DFT results

We ran r2SCAN+rVV10 on Be2 Ca1 Cl6 (space group Cm, no. 8) and found that its mean atomic volume is 26.9 Å^3/atom.
We ran r2SCAN+rVV10 on Cu1 Rh2 Sb1 (space group I4/mmm, no. 139) and found that its mean atomic volume is 14.4 Å^3/atom.
When YZn2Ge2 (space group P-3m1) is calculated with r²SCAN, the mean atomic volume is 20.2 Å^3/atom.
We ran r2SCAN+D4 on Br1 I1 Li2 (space group P3m1, no. 156) and found that its mean atomic volume is 26.6 Å^3/atom.